Simulation summary

| Formula | Space group | System | Method | Remark | net magnetization [μB per atom] |
|---|---|---|---|---|---|
| FeNi4Al3 | Cmmm, No. 65 | - | HISS | not the ground state | 0.61 |
| Fe2Ir | C2/m | - | HISS | - | 2.40 |
| TiVO4 | Imm2 | (010) surface, 7.5 Å film | DFT (r2SCAN) | - | 0.17 |
| Mo3MnAl2C2(11-20) surface | P3m1, No. 156 | 4.4 Å thick | DFT (r2SCAN) | - | 0.48 |
| PtNiO2 | R-3m, No. 166 | - | hybrid DFT (HSE06) | not the ground state | 0.23 |
| MnCrIr6 | P-6m2, No. 187 | - | DFT (PBEsol) | - | 0.27 |
| DySI | Pmmn, No. 59 | sheet, 1-layer slab | LDA+U | not the ground state | 1.67 |
| UCuPO(1 0 0) surface | P4/nmm, No. 129 | 3.7 Å thick | DFT (r2SCAN) | - | 0.50 |
| Re3Fe3AlGa | Fmmm, No. 69 | - | optPBE-vdW | - | 0.72 |
| Cs2MnI6 | Fm-3m | - | DFT (r2SCAN) | - | 0.33 |
| TiTaMnIr | - | (110) film, thickness ≈ 9 Å | SCAN+rVV10 | doubtful | 0.13 |
| Ti2CuAl3(10-10) surface | P6_3/mmc, No. 194 | 8.9 Å thick | DFT (r2SCAN) | - | 0.34 |